Mg2MoCo5B2 (space group P4/mbm) by r2SCAN → electrons per atom (filled shells, Mo 4d) 5.4, band centre from the Fermi level (filled shells, Mo 4d) -3.10 eV, electrons per atom (filled shells, Co 3d) 7.9, band centre from the Fermi level (filled shells, Co 3d) -2.11 eV, electrons per atom (filled shells, B 2p) 2.8, band centre from the Fermi level (filled shells, B 2p) -4.40 eV
Y4HfCo5 (space group P4/mmm) by r2SCAN → electrons per atom (filled shells, Y 4d) 2.3, band centre from the Fermi level (filled shells, Y 4d) -1.75 eV, electrons per atom (filled shells, Hf 5d) 3.2, band centre from the Fermi level (filled shells, Hf 5d) -2.16 eV, electrons per atom (filled shells, Co 3d) 7.8, band centre from the Fermi level (filled shells, Co 3d) -1.73 eV